Ca6Au5Cu (#12), neutral Cu-on-Au antisite (site 3 of 3), calculated in a cell of 36 atoms by PBEsol → density of states N(E) averaged over approximately E_F ± 0.4 eV 0.636 states/eV per atom
Ba4SbAsH2 (#74) by HSE06 → average nearest-neighbor distance around As (CN = 14) 3.697 Å
rubidium hexabromotellurate(IV) (#87), (101) face, 18.6 Å thick by PBEsol → calculated smallest valence-to-conduction band gap at the same k-point 2.082 eV
orthorhombic strontium zirconium trioxide (#62), substitutional P on the O site (site 2 of 2), 4.17% P doping by PBEsol → net μ_spin per cell 1 Bohr magnetons, maximum atom-resolved spin moment 0.442 Bohr magnetons